We ran SCAN+rVV10 on MoTiW₂S₈ in P3m1 (remark: doubtful: it includes the strain energy of another functional's geometry) and found that its ΔH_f is -1.04 eV per atom. When Al₅Ni₂Zr in I4/mmm is calculated with AM05 (remark: doubtful: it includes the strain energy of another functional's geometry), the ΔH_f is -0.61 eV per atom. We ran DFT (r2SCAN) on RuTaHf₂ in P4/mmm and found that its ΔH_f is -0.37 eV per atom. We ran hybrid DFT (HSE06) on Ti₂LaB₂ in I4/mmm (remark: doubtful: it includes the strain energy of another functional's geometry) and found that its ΔH_f is -0.20 eV per atom.